Computed values

Formula & Space group & System & Theory & Remark & E$_{surf}$ [J/m²] \\
\hline
Bi3Te & Pmm2 & (010) surface & r2SCAN+rVV10 & - & 0.4 \\
Al$_{3}$CaLaO$_{7}$ & P2$_{1}$, No. 4 & (110) slab & r²SCAN & - & 1.3 \\
Ge$_{6}$Mn$_{6}$Sm & P6/mmm, No. 191 & (10$\bar{1}$1) slab & RPBE & - & 1.3 \\
BiIn$_{2}$Pr & P4/mmm, No. 123 & (101) slab & r²SCAN & - & 0.6 \\
chalcopyrite ZnSnAs2 & I-42d & (211) surface & r²SCAN & - & 0.7 \\
TaNi3Pt4 & I4/mmm & (112) surface & r²SCAN & - & 2.2 \\
Mg2IrCu3 & R-3m & (11-20) surface & GGA-PBEsol & - & 1.7 \\
In$_{2}$S$_{8}$Zn$_{5}$ & I$\bar{4}$m2, No. 119 & (112) slab & r²SCAN & - & 0.5 \\
InSb-IV & Cmcm, No. 63 & (010) slab & r2SCAN+rVV10 & - & 0.4 \\
InPd$_{2}$Sc$_{2}$ & P4$_{2}$/mnm, No. 136 & (212) slab & r²SCAN & - & 1.3 \\
Ge$_{15}$NbO$_{48}$Sr$_{16}$ & Fm$\bar{3}$m, No. 225 & (110) slab & r²SCAN & - & 1.5 \\
ordered Cd$_{0.25}$Zn$_{0.75}$Se & P$\bar{4}$3m, No. 215 & (310) slab & r2SCAN+rVV10 & perhaps lowered by a distortion & 0.7 \\
GeN$_{2}$Sr & P2$_{1}$/c, No. 14 & (100) slab & r2SCAN+rVV10 & - & 0.8 \\
GaHf$_{2}$NZr & Cmcm, No. 63 & (001) slab & r²SCAN & - & 2.1 \\
Sm3Au3Bi4 & I-43d & (321) surface & r2SCAN+rVV10 & may be polar & 1.1 \\
PdTi$_{4}$Zn & P4/mmm, No. 123 & (103) slab & r²SCAN & - & 2.0 \\
B$_{2}$BiGaO$_{6}$ & C2, No. 5 & (11$\bar{1}$) slab & r²SCAN & - & 0.8 \\
Ag$_{2}$GeMgTe$_{4}$ & I$\bar{4}$, No. 82 & (103) slab & r2SCAN+rVV10 & - & 0.5 \\
Rb2SnO2 & P-1 & (011) surface & r2SCAN+rVV10 & - & 0.2 \\
CuIn$_{2}$Sc & Cmcm, No. 63 & (021) slab & r2SCAN+rVV10 & - & 1.1 \\
Al$_{15}$Cu$_{16}$GaS$_{16}$Se$_{16}$ & C2, No. 5 & (100) slab & r²SCAN & perhaps lowered by a distortion & 1.0 \\
Al$_{6}$Lu$_{17}$O$_{36}$W & P1, No. 1 & (1$\bar{1}$0) slab & r²SCAN & - & 1.5 \\
Ag$_{3}$HfTe$_{4}$ & P$\bar{4}$3m, No. 215 & (100) slab & r²SCAN & - & 0.3 \\
La5Sn2Ge & Pbam & (120) surface & r2SCAN+rVV10 & - & 1.0 \\